Within HSE, EuMn7O12 (space group Im-3, no. 204) is found to have a calculated single-spin-channel band gap of 5.01 eV.

Ca3Mn2V3O12 (space group Ia-3d) was studied in HSE, where its calculated single-spin-channel band gap equals 5.51 eV.

CoPt2O6 (space group P-31m, no. 162) was studied in HSE, where its calculated single-spin-channel band gap equals 3.25 eV.

Ag6(AsF6)F6 (space group R-3, no. 148) was studied in HSE, where its calculated single-spin-channel band gap equals 2.88 eV.